Simulation summary

monoclinic LiCm(CN<sub>2</sub>)<sub>2</sub> in No. 11 was studied in r²SCAN, where its nearest-neighbour bond length d(C–N) equals 1.21 Å, its nearest-neighbour bond length d(Li–N) equals 2.05 Å and its Cm–N nearest-neighbor distance equals 2.50 Å.
orthorhombic Ba5 Bi2 Rh1 in No. 55 was studied in HSE, where its calculated VBM–CBM gap equals 0.00 eV.